formula & case & method & remark & Cr 2p3/2 BE shift from Cr with 6 bonded C neighbors in Cr(CO)6 vapor (WF of the adsorbate-free surface added) [eV] \\
\hline
0.25 ML O(fcc)/Ir(111)-(2×2) & Cr atom (in C4CrO4; bonded to 4 C, and to 3 Ir of the surface) of reacted Cr(CO)6 (split into C4CrO4 (on Ir), CO2 (with O from the slab, with no bond to the surface) and CO (on Ir)), 0.98 nm⁻² coverage & PBEsol ΔSCF on r2SCAN+rVV10 geometries & not checked against measurements; other products may be lower; less sure for a transition metal in a compound & -1.89 \\